Relaxed structures from a DFT study of the etch step (*Ge)2(*GeH)Ge(SH) + HF(g) + HF(g) → (*Ge)(*GeH)GeF(SH) + *GeH + HF(g) (HF breaking the Ge-Ge back bond, with a second HF as the proton's relay) on Ge(100)-(2×1), with one SH and one H on each dimer, and every SH on the same side of the row

They can include metastable forms and reference structures, such as a clean host or a free molecule. Learned potentials proposed many of the starting structures, and made any amorphous part.

A slab (F2Ge56H26S4), relaxed in r2SCAN+rVV10 with the first 32 atoms held:
88
Lattice="11.3135 0 0 0 11.3135 0 0 0 27.5" pbc="T T F"
H 3.677 0.849 6.008
H 9.332 0.846 6.002
H 4.809 1.98 6.006
H 10.468 1.982 6.001
H 0.847 3.673 6.001
H 6.505 3.678 6.008
H 1.982 4.81 6.002
H 7.637 4.81 6.006
H 3.674 6.501 6
H 9.333 6.506 6.008
H 4.812 7.637 6.001
H 10.465 7.64 6.005
H 0.85 9.334 6.009
H 6.503 9.33 6.001
H 1.98 10.467 6.006
H 7.641 10.466 6
Ge 2.828 0 6.938
Ge 8.485 0 6.938
Ge 0 2.828 6.938
Ge 5.657 2.828 6.938
Ge 2.828 5.657 6.938
Ge 8.485 5.657 6.938
Ge 0 8.485 6.938
Ge 5.657 8.485 6.938
Ge 1.414 1.414 8.353
Ge 7.071 1.414 8.353
Ge 4.243 4.243 8.353
Ge 9.899 4.243 8.353
Ge 1.414 7.071 8.353
Ge 7.071 7.071 8.353
Ge 4.243 9.899 8.353
Ge 9.899 9.899 8.353
Ge 11.292 0.021 9.758
Ge 8.504 2.808 9.758
Ge 2.807 2.851 9.76
Ge 0.022 5.635 9.759
Ge 5.636 5.68 9.761
Ge 2.851 8.463 9.757
Ge 8.463 8.506 9.761
Ge 5.677 11.293 9.758
Ge 4.243 1.413 11.087
Ge 7.068 4.242 11.091
Ge 9.901 7.072 11.088
Ge 1.417 9.9 11.082
Ge 9.896 1.413 11.248
Ge 1.417 4.248 11.254
Ge 4.243 7.071 11.254
Ge 7.066 9.895 11.253
Ge 0.017 8.476 12.45
Ge 2.838 11.302 12.45
Ge 5.655 2.826 12.457
Ge 8.492 5.651 12.456
Ge 8.474 0.004 12.706
Ge 11.311 2.829 12.701
Ge 2.828 5.665 12.716
Ge 5.642 8.497 12.721
Ge 1.498 1.344 13.978
Ge 6.987 1.488 14.013
Ge 4.31 4.168 14.006
Ge 9.829 4.314 14.01
Ge 7.145 7.001 14
Ge 1.359 7.161 14.021
Ge 9.991 9.839 13.98
Ge 4.163 9.986 14.031
Ge 6.215 5.101 15.241
Ge 9.078 7.921 15.201
Ge 0.548 10.793 15.247
Ge 5.127 0.535 15.28
Ge 3.355 2.299 15.263
Ge 7.982 3.329 15.275
Ge 10.84 6.148 15.269
Ge 2.313 9.013 15.294
F 2.853 5.778 16.359
F 5.772 8.812 16.515
H 5.482 0.216 16.737
H 8.33 2.983 16.73
H 11.15 5.821 16.735
H 2.656 8.672 16.748
H 3.692 5.686 16.81
H 6.686 8.87 16.823
H 5.629 6.951 17.148
S 11.3 0.214 17.296
S 8.611 8.61 17.341
S 2.782 2.871 17.351
S 5.672 5.624 17.396
H 2.582 1.593 17.726
H 10.819 10.338 17.705
H 8.344 7.376 17.812

A slab (F2Ge56H26S4), relaxed in r2SCAN+rVV10 with the first 32 atoms held:
88
Lattice="11.3135 0 0 0 11.3135 0 0 0 27.5" pbc="T T F"
H 3.677 0.849 6.008
H 9.332 0.846 6.002
H 4.809 1.98 6.006
H 10.468 1.982 6.001
H 0.847 3.673 6.001
H 6.505 3.678 6.008
H 1.982 4.81 6.002
H 7.637 4.81 6.006
H 3.674 6.501 6
H 9.333 6.506 6.008
H 4.812 7.637 6.001
H 10.465 7.64 6.005
H 0.85 9.334 6.009
H 6.503 9.33 6.001
H 1.98 10.467 6.006
H 7.641 10.466 6
Ge 2.828 0 6.938
Ge 8.485 0 6.938
Ge 0 2.828 6.938
Ge 5.657 2.828 6.938
Ge 2.828 5.657 6.938
Ge 8.485 5.657 6.938
Ge 0 8.485 6.938
Ge 5.657 8.485 6.938
Ge 1.414 1.414 8.353
Ge 7.071 1.414 8.353
Ge 4.243 4.243 8.353
Ge 9.899 4.243 8.353
Ge 1.414 7.071 8.353
Ge 7.071 7.071 8.353
Ge 4.243 9.899 8.353
Ge 9.899 9.899 8.353
Ge 11.294 0.023 9.755
Ge 8.503 2.81 9.76
Ge 2.809 2.851 9.761
Ge 0.025 5.634 9.757
Ge 5.634 5.676 9.76
Ge 2.851 8.461 9.761
Ge 8.461 8.506 9.756
Ge 5.675 11.294 9.759
Ge 4.246 1.42 11.094
Ge 7.063 4.239 11.095
Ge 9.898 7.069 11.078
Ge 1.414 9.902 11.084
Ge 9.906 1.419 11.244
Ge 7.061 9.892 11.247
Ge 1.431 4.255 11.255
Ge 4.235 7.057 11.256
Ge 8.49 5.653 12.446
Ge 0.007 8.475 12.438
Ge 5.649 2.833 12.479
Ge 2.84 11.307 12.454
Ge 8.482 0.001 12.681
Ge 0.006 2.848 12.698
Ge 2.827 5.663 12.748
Ge 5.645 8.471 12.706
Ge 1.49 1.348 13.988
Ge 7.013 1.479 13.992
Ge 9.838 4.332 14.001
Ge 7.143 6.985 13.995
Ge 1.325 7.166 14.026
Ge 9.966 9.823 13.956
Ge 4.16 9.958 14.013
Ge 4.328 4.177 14.068
Ge 9.005 7.973 15.235
Ge 0.511 10.794 15.216
Ge 5.182 0.477 15.251
Ge 3.405 2.234 15.258
Ge 8.012 3.315 15.253
Ge 6.259 5.087 15.288
Ge 10.777 6.197 15.277
Ge 2.283 9.029 15.287
F 3.09 6.087 16.193
H 5.52 0.136 16.707
H 8.375 2.959 16.702
H 11.124 5.832 16.725
H 2.61 8.729 16.756
H 2.598 5.778 16.956
S 11.197 0.284 17.227
S 8.429 8.732 17.264
H 5.055 6.375 17.357
S 3.044 2.51 17.508
S 6.032 5.46 17.492
H 2.001 1.648 17.569
H 7.816 7.582 17.621
H 10.896 10.401 17.768
H 2.18 4.183 17.924
F 1.879 5.102 18.099

A slab (F2Ge56H26S4), relaxed in r2SCAN+rVV10 with the first 32 atoms held:
88
Lattice="11.3135 0 0 0 11.3135 0 0 0 27.5" pbc="T T F"
H 3.677 0.849 6.008
H 9.332 0.846 6.002
H 4.809 1.98 6.006
H 10.468 1.982 6.001
H 0.847 3.673 6.001
H 6.505 3.678 6.008
H 1.982 4.81 6.002
H 7.637 4.81 6.006
H 3.674 6.501 6
H 9.333 6.506 6.008
H 4.812 7.637 6.001
H 10.465 7.64 6.005
H 0.85 9.334 6.009
H 6.503 9.33 6.001
H 1.98 10.467 6.006
H 7.641 10.466 6
Ge 2.828 0 6.938
Ge 8.485 0 6.938
Ge 0 2.828 6.938
Ge 5.657 2.828 6.938
Ge 2.828 5.657 6.938
Ge 8.485 5.657 6.938
Ge 0 8.485 6.938
Ge 5.657 8.485 6.938
Ge 1.414 1.414 8.353
Ge 7.071 1.414 8.353
Ge 4.243 4.243 8.353
Ge 9.899 4.243 8.353
Ge 1.414 7.071 8.353
Ge 7.071 7.071 8.353
Ge 4.243 9.899 8.353
Ge 9.899 9.899 8.353
Ge 11.291 0.019 9.763
Ge 8.506 2.806 9.758
Ge 2.804 2.855 9.757
Ge 0.022 5.635 9.757
Ge 5.633 5.678 9.761
Ge 2.847 8.465 9.758
Ge 8.469 8.506 9.758
Ge 5.678 11.293 9.757
Ge 4.24 1.42 11.078
Ge 7.069 4.238 11.085
Ge 9.902 7.068 11.088
Ge 1.411 9.893 11.094
Ge 7.077 9.902 11.246
Ge 9.9 1.417 11.255
Ge 1.411 4.244 11.255
Ge 4.236 7.072 11.252
Ge 2.829 0.006 12.442
Ge 8.489 5.647 12.446
Ge 5.661 2.819 12.452
Ge 0.017 8.459 12.466
Ge 8.48 0.009 12.713
Ge 11.305 2.838 12.717
Ge 2.819 5.661 12.717
Ge 5.659 8.492 12.693
Ge 1.493 1.346 14
Ge 6.988 1.492 14.024
Ge 4.308 4.157 13.99
Ge 9.824 4.337 14.019
Ge 7.14 6.992 13.978
Ge 9.962 9.8 13.988
Ge 4.189 10 13.979
Ge 1.335 7.13 14.053
Ge 6.183 5.115 15.244
Ge 2.357 9.012 15.233
Ge 0.555 10.739 15.208
Ge 5.129 0.527 15.287
Ge 3.349 2.304 15.275
Ge 7.967 3.356 15.27
Ge 10.778 6.176 15.323
Ge 8.989 7.948 15.265
H 5.49 0.136 16.726
H 8.315 3.006 16.726
H 2.753 8.771 16.693
H 11.11 5.764 16.757
H 4.561 6.229 17.165
S 2.583 2.88 17.289
S 8.284 8.704 17.253
H 10.069 11.052 17.292
S 5.703 5.552 17.404
H 7.381 7.715 17.432
S 0.093 11.101 17.425
H 3.613 3.713 17.553
F 2.356 6.465 17.681
H 1.699 7.113 17.863
H 0.32 9.116 17.899
F 0.415 8.166 18.046

A slab (FGe56H25S4), relaxed in r2SCAN+rVV10 with the first 32 atoms held:
86
Lattice="11.3135 0 0 0 11.3135 0 0 0 27.5" pbc="T T F"
H 3.677 0.849 6.008
H 9.332 0.846 6.002
H 4.809 1.98 6.006
H 10.468 1.982 6.001
H 0.847 3.673 6.001
H 6.505 3.678 6.008
H 1.982 4.81 6.002
H 7.637 4.81 6.006
H 3.674 6.501 6
H 9.333 6.506 6.008
H 4.812 7.637 6.001
H 10.465 7.64 6.005
H 0.85 9.334 6.009
H 6.503 9.33 6.001
H 1.98 10.467 6.006
H 7.641 10.466 6
Ge 2.828 0 6.938
Ge 8.485 0 6.938
Ge 0 2.828 6.938
Ge 5.657 2.828 6.938
Ge 2.828 5.657 6.938
Ge 8.485 5.657 6.938
Ge 0 8.485 6.938
Ge 5.657 8.485 6.938
Ge 1.414 1.414 8.353
Ge 7.071 1.414 8.353
Ge 4.243 4.243 8.353
Ge 9.899 4.243 8.353
Ge 1.414 7.071 8.353
Ge 7.071 7.071 8.353
Ge 4.243 9.899 8.353
Ge 9.899 9.899 8.353
Ge 11.31 5.646 9.749
Ge 11.29 0.027 9.761
Ge 2.811 2.846 9.756
Ge 8.506 2.816 9.758
Ge 5.638 5.681 9.763
Ge 2.859 8.465 9.753
Ge 8.464 8.499 9.769
Ge 5.684 11.279 9.763
Ge 4.258 1.412 11.084
Ge 7.087 4.262 11.097
Ge 9.886 7.064 11.118
Ge 1.427 9.902 11.072
Ge 1.379 4.239 11.205
Ge 9.891 1.425 11.252
Ge 4.243 7.07 11.256
Ge 7.065 9.874 11.275
Ge 5.683 2.831 12.441
Ge 0.019 8.493 12.438
Ge 2.854 11.299 12.444
Ge 8.492 5.636 12.52
Ge 2.753 5.671 12.638
Ge 8.469 0.016 12.702
Ge 0.007 2.836 12.705
Ge 5.648 8.458 12.769
Ge 4.186 4.116 13.855
Ge 1.509 1.334 13.967
Ge 6.977 1.495 14.021
Ge 1.337 7.162 14.007
Ge 10.016 9.878 13.951
Ge 4.168 9.985 14.038
Ge 9.874 4.317 14.061
Ge 7.215 7.023 14.092
H 5.107 5.048 14.677
Ge 0.544 10.817 15.25
Ge 5.122 0.542 15.297
Ge 3.335 2.305 15.254
Ge 8.114 3.195 15.344
Ge 10.822 6.217 15.315
Ge 9.107 8.051 15.254
Ge 2.3 9.02 15.277
Ge 6.91 5.306 15.888
H 5.491 0.197 16.746
H 8.598 2.673 16.703
H 4.357 5.829 16.681
H 2.653 8.641 16.724
H 11.226 5.874 16.752
F 8.281 5.751 16.979
S 8.516 8.94 17.225
S 11.3 0.25 17.277
S 2.563 2.91 17.258
S 5.376 5.551 17.511
H 3.702 3.547 17.611
H 10.525 10.493 17.563
H 8.251 7.752 17.799

A slab (FGe56H25S4), relaxed in r2SCAN+rVV10 with the first 32 atoms held:
86
Lattice="11.3135 0 0 0 11.3135 0 0 0 27.5" pbc="T T F"
H 3.677 0.849 6.008
H 9.332 0.846 6.002
H 4.809 1.98 6.006
H 10.468 1.982 6.001
H 0.847 3.673 6.001
H 6.505 3.678 6.008
H 1.982 4.81 6.002
H 7.637 4.81 6.006
H 3.674 6.501 6
H 9.333 6.506 6.008
H 4.812 7.637 6.001
H 10.465 7.64 6.005
H 0.85 9.334 6.009
H 6.503 9.33 6.001
H 1.98 10.467 6.006
H 7.641 10.466 6
Ge 2.828 0 6.938
Ge 8.485 0 6.938
Ge 0 2.828 6.938
Ge 5.657 2.828 6.938
Ge 2.828 5.657 6.938
Ge 8.485 5.657 6.938
Ge 0 8.485 6.938
Ge 5.657 8.485 6.938
Ge 1.414 1.414 8.353
Ge 7.071 1.414 8.353
Ge 4.243 4.243 8.353
Ge 9.899 4.243 8.353
Ge 1.414 7.071 8.353
Ge 7.071 7.071 8.353
Ge 4.243 9.899 8.353
Ge 9.899 9.899 8.353
Ge -0.001 5.644 9.746
Ge 11.291 0.026 9.761
Ge 2.813 2.845 9.756
Ge 8.504 2.814 9.758
Ge 5.637 5.681 9.762
Ge 2.859 8.463 9.752
Ge 8.464 8.5 9.767
Ge 5.682 11.283 9.765
Ge 4.258 1.417 11.092
Ge 7.084 4.259 11.096
Ge 9.889 7.064 11.108
Ge 1.427 9.9 11.071
Ge 1.382 4.238 11.204
Ge 9.891 1.425 11.251
Ge 4.241 7.068 11.256
Ge 7.064 9.874 11.272
Ge 0.019 8.489 12.434
Ge 2.854 11.295 12.444
Ge 5.676 2.843 12.455
Ge 8.499 5.634 12.504
Ge 2.751 5.671 12.642
Ge 8.468 0.017 12.701
Ge 0.01 2.835 12.701
Ge 5.651 8.455 12.762
Ge 4.177 4.125 13.881
Ge 10.018 9.877 13.946
Ge 1.507 1.33 13.965
Ge 6.978 1.5 14.023
Ge 1.335 7.161 14.007
Ge 4.172 9.98 14.036
Ge 9.879 4.321 14.051
Ge 7.221 7.018 14.068
H 5.078 5.066 14.715
Ge 9.099 8.05 15.241
Ge 0.552 10.802 15.242
Ge 5.119 0.543 15.295
Ge 3.323 2.302 15.262
Ge 8.121 3.205 15.339
Ge 10.815 6.221 15.313
Ge 2.308 9.012 15.276
Ge 6.921 5.322 15.872
H 5.489 0.193 16.744
H 8.609 2.687 16.699
H 2.649 8.643 16.726
H 11.213 5.877 16.751
H 8.409 10.061 16.895
F 8.25 5.825 16.977
S 11.299 0.183 17.291
S 2.51 2.866 17.257
S 5.235 5.543 17.337
S 8.463 8.772 17.28
H 3.577 3.627 17.585
H 10.658 10.347 17.598
H 6.103 5.773 18.339

A slab (FGe56H25S4), relaxed in r2SCAN+rVV10 with the first 32 atoms held:
86
Lattice="11.3135 0 0 0 11.3135 0 0 0 27.5" pbc="T T F"
H 3.677 0.849 6.008
H 9.332 0.846 6.002
H 4.809 1.98 6.006
H 10.468 1.982 6.001
H 0.847 3.673 6.001
H 6.505 3.678 6.008
H 1.982 4.81 6.002
H 7.637 4.81 6.006
H 3.674 6.501 6
H 9.333 6.506 6.008
H 4.812 7.637 6.001
H 10.465 7.64 6.005
H 0.85 9.334 6.009
H 6.503 9.33 6.001
H 1.98 10.467 6.006
H 7.641 10.466 6
Ge 2.828 0 6.938
Ge 8.485 0 6.938
Ge 0 2.828 6.938
Ge 5.657 2.828 6.938
Ge 2.828 5.657 6.938
Ge 8.485 5.657 6.938
Ge 0 8.485 6.938
Ge 5.657 8.485 6.938
Ge 1.414 1.414 8.353
Ge 7.071 1.414 8.353
Ge 4.243 4.243 8.353
Ge 9.899 4.243 8.353
Ge 1.414 7.071 8.353
Ge 7.071 7.071 8.353
Ge 4.243 9.899 8.353
Ge 9.899 9.899 8.353
Ge 11.291 0.027 9.761
Ge 2.813 2.844 9.751
Ge 8.508 2.819 9.759
Ge 5.638 5.685 9.766
Ge 11.296 5.652 9.751
Ge 2.864 8.466 9.754
Ge 8.462 8.497 9.771
Ge 5.688 11.268 9.764
Ge 4.264 1.407 11.073
Ge 7.091 4.268 11.099
Ge 9.87 7.065 11.136
Ge 1.435 9.907 11.07
Ge 1.373 4.24 11.185
Ge 9.891 1.424 11.251
Ge 4.242 7.072 11.266
Ge 7.062 9.854 11.288
Ge 5.678 2.834 12.422
Ge 0.025 8.497 12.429
Ge 2.865 11.303 12.441
Ge 8.47 5.641 12.559
Ge 2.738 5.663 12.618
Ge 8.467 0.011 12.695
Ge 0.024 2.834 12.69
Ge 5.649 8.439 12.81
Ge 4.207 4.152 13.824
Ge 10.028 9.886 13.936
Ge 1.536 1.354 13.961
Ge 6.974 1.497 14
Ge 9.901 4.319 14.045
Ge 1.348 7.174 13.998
Ge 4.174 10 14.048
Ge 7.196 6.982 14.201
H 5.138 5.145 14.531
Ge 3.353 2.364 15.246
Ge 0.556 10.839 15.239
Ge 5.12 0.572 15.301
Ge 8.19 3.139 15.328
Ge 10.84 6.222 15.313
Ge 9.116 8.071 15.259
Ge 2.301 9.032 15.278
Ge 6.966 5.188 16.018
H 8.721 2.552 16.641
H 5.503 0.227 16.745
H 11.246 5.86 16.747
H 2.641 8.649 16.725
F 5.382 4.967 16.789
S 2.605 3.043 17.234
S 8.599 9.096 17.184
S 0.057 0.331 17.258
H 3.643 3.885 17.409
H 10.582 10.597 17.589
H 8.411 7.932 17.853
S 8.064 5.598 17.963
H 6.946 6.076 18.538

A slab (FGe56H25S4), relaxed in r2SCAN+rVV10 with the first 32 atoms held:
86
Lattice="11.3135 0 0 0 11.3135 0 0 0 27.5" pbc="T T F"
H 3.677 0.849 6.008
H 9.332 0.846 6.002
H 4.809 1.98 6.006
H 10.468 1.982 6.001
H 0.847 3.673 6.001
H 6.505 3.678 6.008
H 1.982 4.81 6.002
H 7.637 4.81 6.006
H 3.674 6.501 6
H 9.333 6.506 6.008
H 4.812 7.637 6.001
H 10.465 7.64 6.005
H 0.85 9.334 6.009
H 6.503 9.33 6.001
H 1.98 10.467 6.006
H 7.641 10.466 6
Ge 2.828 0 6.938
Ge 8.485 0 6.938
Ge 0 2.828 6.938
Ge 5.657 2.828 6.938
Ge 2.828 5.657 6.938
Ge 8.485 5.657 6.938
Ge 0 8.485 6.938
Ge 5.657 8.485 6.938
Ge 1.414 1.414 8.353
Ge 7.071 1.414 8.353
Ge 4.243 4.243 8.353
Ge 9.899 4.243 8.353
Ge 1.414 7.071 8.353
Ge 7.071 7.071 8.353
Ge 4.243 9.899 8.353
Ge 9.899 9.899 8.353
Ge 11.291 0.027 9.76
Ge 2.813 2.844 9.751
Ge 8.508 2.819 9.759
Ge 5.638 5.685 9.766
Ge 11.296 5.651 9.75
Ge 2.864 8.466 9.754
Ge 8.463 8.497 9.771
Ge 5.688 11.267 9.763
Ge 4.262 1.404 11.07
Ge 7.09 4.267 11.098
Ge 9.87 7.064 11.136
Ge 1.435 9.908 11.069
Ge 1.371 4.24 11.186
Ge 9.891 1.424 11.25
Ge 4.243 7.073 11.265
Ge 7.063 9.855 11.288
Ge 5.678 2.829 12.418
Ge 0.025 8.498 12.427
Ge 2.864 11.304 12.442
Ge 8.469 5.641 12.558
Ge 2.742 5.662 12.616
Ge 8.468 0.012 12.696
Ge 0.022 2.833 12.691
Ge 5.649 8.441 12.809
Ge 4.213 4.151 13.819
Ge 10.032 9.887 13.936
Ge 1.538 1.358 13.964
Ge 6.974 1.498 14.001
Ge 9.896 4.316 14.045
Ge 1.355 7.178 13.992
Ge 4.176 10.002 14.049
Ge 7.194 6.981 14.198
H 5.158 5.145 14.506
Ge 3.357 2.368 15.249
Ge 0.559 10.839 15.239
Ge 5.121 0.573 15.303
Ge 8.178 3.147 15.334
Ge 10.839 6.23 15.293
Ge 9.106 8.079 15.255
Ge 2.304 9.034 15.279
Ge 6.956 5.2 16.024
H 8.713 2.563 16.648
H 5.505 0.226 16.747
H 11.255 5.866 16.729
H 2.64 8.649 16.727
F 5.358 4.988 16.759
S 2.606 3.05 17.234
S 8.575 9.105 17.173
S 0.057 0.329 17.258
H 3.63 3.91 17.401
H 9.158 5.468 17.617
H 10.63 10.572 17.621
H 8.173 7.971 17.801
S 7.89 5.639 18.036

A slab (FGe56H25S4), relaxed in r2SCAN+rVV10 with the first 32 atoms held:
86
Lattice="11.3135 0 0 0 11.3135 0 0 0 27.5" pbc="T T F"
H 3.677 0.849 6.008
H 9.332 0.846 6.002
H 4.809 1.98 6.006
H 10.468 1.982 6.001
H 0.847 3.673 6.001
H 6.505 3.678 6.008
H 1.982 4.81 6.002
H 7.637 4.81 6.006
H 3.674 6.501 6
H 9.333 6.506 6.008
H 4.812 7.637 6.001
H 10.465 7.64 6.005
H 0.85 9.334 6.009
H 6.503 9.33 6.001
H 1.98 10.467 6.006
H 7.641 10.466 6
Ge 2.828 0 6.938
Ge 8.485 0 6.938
Ge 0 2.828 6.938
Ge 5.657 2.828 6.938
Ge 2.828 5.657 6.938
Ge 8.485 5.657 6.938
Ge 0 8.485 6.938
Ge 5.657 8.485 6.938
Ge 1.414 1.414 8.353
Ge 7.071 1.414 8.353
Ge 4.243 4.243 8.353
Ge 9.899 4.243 8.353
Ge 1.414 7.071 8.353
Ge 7.071 7.071 8.353
Ge 4.243 9.899 8.353
Ge 9.899 9.899 8.353
Ge 5.661 0.019 9.748
Ge 11.285 0.023 9.76
Ge 8.495 2.806 9.759
Ge 2.817 2.852 9.771
Ge 0.045 5.626 9.768
Ge 5.629 5.674 9.767
Ge 2.849 8.448 9.753
Ge 8.47 8.499 9.75
Ge 4.251 1.445 11.134
Ge 7.047 4.222 11.102
Ge 9.902 7.049 11.079
Ge 1.408 9.879 11.065
Ge 7.072 9.943 11.178
Ge 9.889 1.424 11.251
Ge 1.461 4.249 11.291
Ge 4.243 7.072 11.267
Ge 8.473 5.637 12.432
Ge 0.013 8.451 12.439
Ge 2.818 11.288 12.422
Ge 5.684 2.832 12.559
Ge 5.648 8.584 12.613
Ge 11.3 2.847 12.698
Ge 8.474 11.292 12.685
Ge 2.881 5.661 12.814
Ge 7.145 7.112 13.827
Ge 1.433 1.285 13.929
Ge 9.81 4.334 14.006
Ge 1.313 7.136 14.047
Ge 9.954 9.783 13.956
Ge 4.146 9.98 13.994
Ge 6.994 1.4 14.058
Ge 4.346 4.109 14.196
H 6.139 6.21 14.545
Ge 8.951 7.959 15.232
Ge 0.492 10.752 15.218
Ge 5.085 0.479 15.334
Ge 3.236 2.211 15.255
Ge 8.16 3.124 15.329
Ge 10.739 6.19 15.298
Ge 2.293 9.006 15.267
Ge 6.114 4.321 16.038
H 8.767 2.588 16.636
H 11.078 5.824 16.748
H 2.663 8.679 16.722
H 5.437 0.024 16.752
F 6.487 5.893 16.776
S 2.339 3.061 17.128
S 8.313 8.752 17.222
S 11.207 0.158 17.262
H 7.617 7.642 17.535
H 1.912 1.88 17.62
H 10.765 10.269 17.678
S 5.569 3.163 17.885
H 6.879 3.083 18.204

A slab (FGe56H25S4), relaxed in r2SCAN+rVV10 with the first 32 atoms held:
86
Lattice="11.3135 0 0 0 11.3135 0 0 0 27.5" pbc="T T F"
H 3.677 0.849 6.008
H 9.332 0.846 6.002
H 4.809 1.98 6.006
H 10.468 1.982 6.001
H 0.847 3.673 6.001
H 6.505 3.678 6.008
H 1.982 4.81 6.002
H 7.637 4.81 6.006
H 3.674 6.502 6
H 9.333 6.506 6.008
H 4.812 7.638 6.001
H 10.465 7.64 6.005
H 0.85 9.334 6.009
H 6.503 9.33 6.001
H 1.98 10.467 6.006
H 7.641 10.466 6
Ge 2.828 0 6.938
Ge 8.485 0 6.938
Ge 0 2.828 6.938
Ge 5.657 2.828 6.938
Ge 2.828 5.657 6.938
Ge 8.485 5.657 6.938
Ge 0 8.485 6.938
Ge 5.657 8.485 6.938
Ge 1.414 1.414 8.353
Ge 7.071 1.414 8.353
Ge 4.243 4.243 8.353
Ge 9.899 4.243 8.353
Ge 1.414 7.071 8.353
Ge 7.071 7.071 8.353
Ge 4.243 9.899 8.353
Ge 9.899 9.899 8.353
Ge 5.662 0.019 9.748
Ge 11.284 0.023 9.76
Ge 8.493 2.807 9.759
Ge 2.818 2.852 9.77
Ge 0.045 5.626 9.766
Ge 5.63 5.674 9.768
Ge 2.849 8.447 9.752
Ge 8.469 8.501 9.75
Ge 4.251 1.444 11.132
Ge 7.046 4.221 11.103
Ge 9.903 7.049 11.073
Ge 1.407 9.878 11.062
Ge 7.072 9.944 11.18
Ge 9.886 1.423 11.25
Ge 1.462 4.249 11.288
Ge 4.244 7.072 11.266
Ge 8.476 5.637 12.426
Ge 0.011 8.45 12.436
Ge 2.818 11.287 12.418
Ge 5.681 2.83 12.561
Ge 5.648 8.584 12.612
Ge 11.3 2.848 12.691
Ge 8.47 11.295 12.69
Ge 2.882 5.66 12.811
Ge 7.148 7.109 13.821
Ge 1.426 1.28 13.922
Ge 9.818 4.338 13.999
Ge 1.316 7.138 14.042
Ge 9.951 9.779 13.953
Ge 4.149 9.985 13.992
Ge 6.997 1.413 14.067
Ge 4.347 4.111 14.199
H 6.146 6.199 14.533
Ge 3.228 2.209 15.242
Ge 8.949 7.955 15.231
Ge 0.49 10.746 15.212
Ge 5.086 0.483 15.341
Ge 8.175 3.14 15.33
Ge 10.743 6.193 15.293
Ge 2.296 9.007 15.263
Ge 6.124 4.324 16.035
H 8.775 2.603 16.637
H 11.081 5.824 16.743
H 2.66 8.681 16.719
H 5.419 0.015 16.758
F 6.37 5.917 16.776
S 2.263 3.059 17.102
S 8.304 8.733 17.223
S 11.192 0.151 17.254
H 7.593 7.626 17.516
H 1.803 1.88 17.572
H 10.806 10.25 17.691
S 5.801 3.067 17.849
H 4.456 3.229 17.937

A slab (FGe56H25S4), relaxed in r2SCAN+rVV10 with the first 32 atoms held:
86
Lattice="11.3135 0 0 0 11.3135 0 0 0 27.5" pbc="T T F"
H 3.677 0.849 6.008
H 9.332 0.846 6.002
H 4.809 1.98 6.006
H 10.468 1.982 6.001
H 0.847 3.673 6.001
H 6.505 3.678 6.008
H 1.982 4.81 6.002
H 7.637 4.81 6.006
H 3.674 6.501 6
H 9.333 6.506 6.008
H 4.812 7.637 6.001
H 10.465 7.64 6.005
H 0.85 9.334 6.009
H 6.503 9.33 6.001
H 1.98 10.467 6.006
H 7.641 10.466 6
Ge 2.828 0 6.938
Ge 8.485 0 6.938
Ge 0 2.828 6.938
Ge 5.657 2.828 6.938
Ge 2.828 5.657 6.938
Ge 8.485 5.657 6.938
Ge 0 8.485 6.938
Ge 5.657 8.485 6.938
Ge 1.414 1.414 8.353
Ge 7.071 1.414 8.353
Ge 4.243 4.243 8.353
Ge 9.899 4.243 8.353
Ge 1.414 7.071 8.353
Ge 7.071 7.071 8.353
Ge 4.243 9.899 8.353
Ge 9.899 9.899 8.353
Ge 11.312 5.646 9.747
Ge 11.29 0.026 9.761
Ge 2.812 2.845 9.756
Ge 8.504 2.816 9.759
Ge 5.638 5.681 9.763
Ge 2.86 8.463 9.753
Ge 8.463 8.5 9.768
Ge 5.683 11.282 9.765
Ge 4.26 1.417 11.09
Ge 7.085 4.262 11.1
Ge 9.889 7.065 11.113
Ge 1.429 9.901 11.069
Ge 1.381 4.239 11.203
Ge 9.89 1.424 11.251
Ge 4.242 7.069 11.258
Ge 7.063 9.872 11.274
Ge 0.02 8.492 12.434
Ge 2.858 11.294 12.439
Ge 5.678 2.841 12.455
Ge 8.498 5.637 12.513
Ge 2.751 5.672 12.641
Ge 8.467 0.015 12.699
Ge 0.01 2.834 12.699
Ge 5.648 8.456 12.77
Ge 4.176 4.124 13.877
Ge 10.016 9.878 13.945
Ge 1.51 1.329 13.956
Ge 6.974 1.492 14.021
Ge 1.338 7.165 14.007
Ge 4.167 9.984 14.04
Ge 9.88 4.318 14.052
Ge 7.218 7.017 14.085
H 5.079 5.074 14.702
Ge 9.108 8.05 15.245
Ge 0.544 10.816 15.242
Ge 5.117 0.544 15.3
Ge 3.32 2.302 15.259
Ge 8.128 3.186 15.336
Ge 10.824 6.215 15.312
Ge 2.299 9.02 15.28
Ge 6.912 5.292 15.867
H 5.488 0.195 16.747
H 8.608 2.677 16.701
H 2.648 8.644 16.727
H 11.221 5.87 16.75
F 8.232 5.767 17.01
S 8.523 8.944 17.219
S 11.287 0.256 17.265
S 2.501 2.872 17.252
S 5.229 5.519 17.34
H 3.558 3.657 17.559
H 10.523 10.492 17.553
H 8.288 7.754 17.8
H 6.087 5.524 18.376
